zinc-blende GaAs [F-43m], B on Ga's site next to interstitial H, charge 0, C3v symmetry, local vibrational mode: the 3rd highest of 4, 2-fold degenerate; r2SCAN meta-GGA (remark: less sure, as it changed much in a smaller cell); proportion of the vibrational mode's kinetic energy localised on the boron of the defect 0.85; proportion of the vibrational mode's kinetic energy localised on the hydrogen of the defect 0.06; kinetic energy distribution (KED) fraction for the most strongly contributing of 3 As atoms located 2.13 Å from the defect B 0.03; fractional contribution to the mode's kinetic energy from the 2nd largest contributor of 3 arsenic atoms 2.13 Å from the defect's boron 0.03; proportion of the vibrational mode's kinetic energy carried by an As neighbour 2.13 Å away from the B of the defect (3rd greatest share of 3 such neighbours) 0.03
bare Ru(0001), full inhibitor layer of butanal (bound by butanal → C4H7O* + ½ H2), 1.57 nm² cell, 3.8 molecules per nm²; RPBE//r²SCAN+rVV10 (remark: r2SCAN+rVV10 missed its lab check on layers' densities and losses); mean per-molecule reaction energy (ΔE) 0.41 eV; adsorption reaction energy of the weakest-bound molecule in the layer (negative = exothermic) 0.87 eV
wurtzite Al0.75Sc0.25N with 16.7% La on the cation sublattice, (0001) film, 0% biaxial strain, one Al28Sc12La8N48 SQS; r²SCAN+rVV10 (remark: not checked against measurements); ε⊥^S (static, E ⊥ c) 12.76; static relative permittivity εr along c at constant strain 16.04
amorphous TiO2 with 4.1×10¹⁴ OH/cm², reaction O-H* + Ru(C6H6)(chd) → O-Ru(C6H6)(chd·H)* (Ru(C6H6)(chd) = (benzene)(1,3-cyclohexadiene)ruthenium), lateral cell area 1.46 nm², under 10 Pa of gas; transition-state theory on rev-vdW-DF2//r²SCAN+rVV10 (remark: this method missed its lab check on sticking probabilities; a lower path may exist; one patch of a glass that a learned potential made); Arrhenius Ea of the reaction from the adsorbed state at 250 °C 0.38 eV; lg(k/s⁻¹) for the reaction starting from the adsorbed state, 250 °C 8.2; decadic logarithm of the reverse reaction rate constant, k in s⁻¹, at 250 °C 7.3; log10 of the site-normalized forward reaction rate in s⁻¹ at 250 °C, treating the reaction as irreversible 2.6
hydroxylated monoclinic HfO2(-111), with 2.3 terminal OH and 2.3 bridging OH per nm², O atom (bonded to C and Si, and to Hf of the surface) of intact adsorbed SiMe3(OEt), coverage 0.76 per nm²; PBEsol ΔSCF on r²SCAN+rVV10 geometries (remark: not checked against measurements); core-level O 1s binding-energy shift (relative to O bonded to C and Si in gaseous SiMe3(OEt)) 0.35 eV
the gas-phase reaction Sn(dmamp)2 + NH3 → Sn(NH2)(dmamp) + Hdmamp, dmamp: 1-dimethylamino-2-methyl-2-propoxo; transition-state theory on PBE0-D3(BJ) (remark: not checked against measurements; the saddle lies below the separated products; the barrier from the reactants' complex may be much higher); log10 k_eff (s⁻¹) per molecule at 100 Pa co-reactant pressure and 200 °C -3.2; log10 k_eff (s⁻¹) per molecule at 100 Pa co-reactant pressure and 300 °C -2.3; log10 k_eff (s⁻¹) per molecule at 100 Pa co-reactant pressure and 400 °C -1.6
underdense amorphous InGaZnO4 of density 4.75 g/cm³, O atom (bonded to 2 Ga and 1 Zn; 2.68 Å from the defect) at interstitial H (charge -1; as H on metal; nearest metals Ga at 1.7 Å, Zn at 1.8 Å, Ga at 3.1 Å, In at 3.4 Å and In at 3.5 Å); HSE06 on r²SCAN geometries (remark: such values missed their lab check; a learned potential made the glass; usually not the lowest form at this charge); C_Q (e²qQ/h) of ¹⁷O 2.76 MHz
gas-phase ion-pair formation e⁻ + GeCl3(NHtBu) → GeCl2(NHtBu)⁺ + Cl⁻ + e⁻; ωB97M-V//ωB97X-D3(BJ) (remark: not checked against measurements); thermochemical threshold at 0 K 7.57 eV
rutile TiO2/GeO2 (100) superlattice, 2 and 1 cation planes in turn, stress-free, space group Pnnm, the ideal rutile cell's axes; PBEsol on r²SCAN+rVV10 geometries (remark: this method missed its lab check); clamped-ion permittivity ε∞,a 5.94; b-axis optical permittivity 5.95; electronic (ion-clamped) permittivity along c 7.50
copper (Cu) [Fm-3m, No. 225], substitutional W on the Cu site at the maximum of the generalized stacking fault energy (GSFE) curve for 1/2[1-10] slip on the (110) plane; PBEsol on r²SCAN geometries (remark: not checked against measurements); segregation energy at the site closest to the fault plane (negative = bound) 0.168 eV; segregation energy at the lowest-energy site near the fault (negative = bound) -0.087 eV
Co [P63/mmc], cleavage through a sheet of Pd on Co sites in the (0001) plane, 4.78 Pd per nm² or 1 per 4 primitive cells of the plane, neutral cell, cut between atomic planes 1.98 Å apart, with Pd on the relaxed surface after cleaving; DFT (PBEsol); electron work function (of the face with Pd) 5.16 eV
an isolated pair of neutral Cd and Cs atoms, lowest electronic state found, spin-unrestricted; scalar-relativistic r²SCAN; number of spin-up minus spin-down electrons with the atoms 1.5 Å apart 1; number of spin-up minus spin-down electrons with the atoms 1.6 Å apart 1; number of spin-up minus spin-down electrons with the atoms 1.8 Å apart 1; number of spin-up minus spin-down electrons with the atoms 2 Å apart 1; number of spin-up minus spin-down electrons with the atoms 2.2 Å apart 1; number of spin-up minus spin-down electrons with the atoms 2.4 Å apart 1
non-crystalline In–Ga–Zn oxide with [In]:[Ga]:[Zn] = 4:2:3, In atom (bonded to 5 O at 2.04 to 2.19 Å), defect-free quenched configuration #2; r2SCAN meta-GGA (remark: such values missed their lab check, which had only other elements; a learned potential made the glass); QCC C_Q for In-115 215 MHz; electric field gradient asymmetry parameter 0.20
hydroxylated hexagonal La2O3(0001), with 10.0 OH per nm², inhibitor layer of (dimethylamino)trimethylsilane (bound by SiMe3(NMe2) + H* → SiC3H9* + C2H7N), 1.20 nm² cell; r²SCAN+rVV10 (remark: this method missed its lab check on layers' densities and losses; the slab has a lower form; this layer may not form); reaction energy per added molecule from 0 to 0.8 per nm² -1.13 eV; reaction energy per added molecule from 0.8 to 1.7 per nm² -1.17 eV; reaction energy per added molecule from 1.7 to 2.5 per nm² -1.23 eV; reaction energy per added molecule from 2.5 to 3.3 per nm² 0.05 eV
clean (100)-oriented TiN surface, bis(cyclopentadienyl)dihydridomolybdenum adsorbed on a full inhibitor layer of aniline (bound by aniline → C6H6N* + ½ H2; 4.5 per nm²), less one molecule per cell,, 1.78 nm² of surface per supercell; rev-vdW-DF2//r²SCAN+rVV10 (remark: not checked against measurements); energy of molecular adsorption, with negative values meaning bound -0.39 eV
adsorbate-free Mo(110), C atom (bonded to 2 O and C, and to Mo of the surface) of intact adsorbed tBuCOOH, surface coverage 0.89 nm⁻²; PBEsol ΔSCF on r²SCAN+rVV10 geometries (remark: its lab check passed, but had no case like this); C 1s core-level binding energy relative to EF (calibrated against one experimental peak) 286.57 eV